Formula, Space group, System, Functional, Remark, Formation energy E_f [eV]
copper indium silicide (Cu₆InSi), "Pmm2, No. 25", "neutral Cu vacancy (V_Cu) (site 1 of 4), 32-atom cell, from the pure elements", MACE-MPA-0 (machine-learned potential), -, 0.60
Ti₂N₂O, "P1, No. 1", "neutral N vacancy (V_N) (site 4 of 6), 30-atom cell, from the pure elements", GGA-PBEsol, doubtful: it relaxed to a cell whose proportions differ from the given one's by over 8%, 1.11
Sc-Ir-Ni compound Sc₄IrNi₂, "R-3m, No. 166", "neutral Sc vacancy (V_Sc) (7-fold site), 28-atom cell, from the pure elements", r2SCAN+SOC, -, 3.22
indium gallium phosphide (In₂GaP₃), "Cm, No. 8", "neutral Ga vacancy (V_Ga) (site 1 of 2), 36-atom cell, from the pure elements", MACE-MPA-0 (machine-learned potential), -, 2.62
Sc-Hf-Pt-In compound ScHfPt₄In₂, "P-6m2, No. 187", "neutral In-on-Pt antisite defect (In_Pt) (next to 1 Hf, 3 In, 4 Pt and 3 Sc), 32-atom cell, from the pure elements", PET-MAD-S 1.6 (machine-learned potential), -, 1.18
Ti-Ir-Ni compound Ti₂Ir₉Ni, "P4/mmm, No. 123", "neutral Ir-on-Ti antisite defect (Ir_Ti), 48-atom cell, from the pure elements", MACE-MPA-0 (machine-learned potential), -, 2.98
hafnium palladium arsenide (Hf₆PdAs₂), "P31m, No. 157", "neutral Hf interstitial (Hfᵢ), 27-atom cell, from the pure elements", PET-MAD-S 1.6 (machine-learned potential), -, 3.65
Sr3TaTi2O9, P-3m1, "neutral Sr-on-Ti antisite, 45-atom cell, from the pure elements", r2SCAN+SOC, doubtful: it includes the strain energy of another functional's geometry, 3.76